At the PBE level, a neutral As-on-P antisite in Al4PAs2Sb (P-42m) (64-atom cell) shows a calculated largest gap near EF of 0.662 eV and a calculated ε(lowest unoccupied) − ε(highest occupied) of 0.662 eV.
At the optB88-vdW level, a 2D slab of GeSb2S2Te2 (No. 160) (2 layers) (remark: doubtful) shows a vacuum work function of 5.34 eV.